When Al2B6Cr (space group R-3m) is calculated with MACE-MPA-0 (machine-learned potential), the heat of formation is -0.14 eV per atom.
When La2CuIn (space group P4/mmm) is calculated with PBE, the heat of formation is -0.32 eV per atom.
When MoN2Ta (space group Pmm2) is calculated with r2SCAN (remark: doubtful: it includes the strain energy of another functional's geometry), the heat of formation is -0.90 eV per atom.
We ran SevenNet-0 (machine-learned potential) on O3-type NaCrS2 (space group R-3m) and found that its heat of formation is -0.96 eV per atom.